First-principles data

We ran DFT (r2SCAN) on a Ga atom (bonded to 5 O; 2.77 Å from the defect) at interstitial H (charge +1; as a hydroxyl; nearest metals Zn at 2.5 Å, Zn at 2.5 Å, In at 2.5 Å, Ga at 2.8 Å and Ga at 2.8 Å) in amorphous phase of In-Ga-Zn-O with 4:2:3 cation stoichiometry (remark: such values missed their lab check; a learned potential made the glass) and found that its ⁷¹Ga quadrupolar coupling constant C_Q is -13.7 MHz and its quadrupolar asymmetry is 0.27.